Simulation summary

With rev-vdW-DF2//r2SCAN+rVV10, we obtain for the reaction RuO4 → RuO4* (between the inhibitors) at a full inhibitor layer of CF3COOH (bound by CF3COOH → C2O2F3* + ½ H2; 6.3 per nm²), less one molecule per cell, on bare Ru(0001) (1.57 nm² cell) (remark: not checked against measurements; the inhibitors move aside, over an unknown barrier) a ΔE_r for forming the adsorbed products from the non-interacting reactants of -3.72 eV.

With rev-vdW-DF2, we obtain for the reaction CH3OH* → CH3O* + H* on Ir(111) (remark: not checked against measurements) a reaction energy relative to isolated adsorbed species, without coadsorbate interactions of 0.16 eV.

With ωB97M-V//r2SCAN+rVV10, we obtain for the reaction O-H* + HfCp(NMe2)3 → O-Hf(C5H5)(NMe2)2* + HNMe2 (HfCp(NMe2)3 = (cyclopentadienyl)tris(dimethylamido)hafnium) at a full inhibitor layer of butyl(dimethylamino)dimethylsilane (bound by SiMe2(nBu)(NMe2) + H* → SiC6H15* + C2H7N; 2.1 per nm²) on a-SiO2 with a surface OH coverage of 4.1 per nm² (cell footprint 1.45 nm²) (remark: not checked against measurements; one patch of a glass that a learned potential made; the separated products may be too high; the slab has a lower form) an overall energy change of reaction from isolated reactants to isolated products of -0.93 eV.

Calculations on CH2CCHC(CH2)O(ads) → CH2CCHCCH2(ads) + O(ads) on the Mo(111) surface with optB88-vdW//rev-vdW-DF2 (remark: not checked against measurements) yield a reaction energy relative to isolated adsorbed species, without coadsorbate interactions of -0.50 eV.

With optB88-vdW//rev-vdW-DF2, we obtain for the elementary step SiCH3* + H* → CH4* + Si* on TaSi2(10-12) with Si termination (remark: not checked against measurements) a reaction energy relative to isolated adsorbed species, without coadsorbate interactions of 0.30 eV.

Calculations on AlHF2(ads) → AlF2(ads) + H(ads) on the W(110) surface with rev-vdW-DF2 (remark: this method puts whole depositions too far uphill) yield a reaction energy relative to isolated adsorbed species, without coadsorbate interactions of -0.06 eV.

With r2SCAN+rVV10//rev-vdW-DF2, we obtain for CF3C(O)2CHC(O)CF2O(ads) → CF2C(O)CHC(CF3)(O)O(ads) + O(ads) on the Cu(111) surface (remark: not checked against measurements) a reaction energy relative to isolated adsorbed species, without coadsorbate interactions of 1.13 eV.

With r2SCAN+rVV10, we obtain for the reaction SiHCl2* → SiHCl* + Cl* (decomposition of an adsorbed fragment; the group's Cl moves to a surface Si atom that is three or more bonds from its site, and its Si atom bonds to a surface Si atom that is two bonds from its site) at the two atoms of one dimer (Si-SiHCl2 and Si-H) on Si(001) 2×1 surface without co-adsorbates (cell cross-section 2.36 nm² parallel to the surface) (remark: not checked against measurements) an energy of reaction to the product, lowest-energy site found of -0.90 eV.

With r2SCAN+rVV10, we obtain for the reaction [C4H10O3P]H* + HfCl4 → [C4H10O3P]HfCl3* + HCl at a full inhibitor layer of butylphosphonic acid (bound by BuPO3H2 + OH* → PC4H10O3* + H2O; 4.5 per nm²) on hydroxylated m-ZrO2(-111) with 4.5 bridging OH/nm² (cell footprint 1.33 nm²) (remark: not checked against measurements; a chelated product may be lower; the reference layer relaxed to a lower form) an overall energy change of reaction from isolated reactants to isolated products of 0.43 eV.

With ωB97M-V//r2SCAN+rVV10, we obtain for the reaction Mo(CO)6 → Mo(CO)5* + CO at a full inhibitor layer of iodoethane (bound by EtI + H* → C2H5* + HI; 4.5 per nm²), less one molecule per cell, on a-Al2O3 with a surface OH coverage of 7.2 per nm² (cell footprint 1.11 nm²) (remark: not checked against measurements; one patch of a glass that a learned potential made; the separated products may be too high; the slab has a lower form) an overall energy change of reaction from isolated reactants to isolated products of 0.35 eV.

With r2SCAN+rVV10//rev-vdW-DF2, we obtain for dissociation of adsorbed C2H2 into 2 adsorbed CH on Rh(111) at a B precoverage of 23.8 nm⁻² (1.01 nm² of surface per periodic cell) (remark: not checked against measurements; the surface itself rearranges; the layer rearranges into a lower form than its reference; the layer has a lower arrangement that the search missed; the slab's lower magnetic state isn't used) a reaction energy relative to isolated adsorbed species, without coadsorbate interactions of -0.46 eV.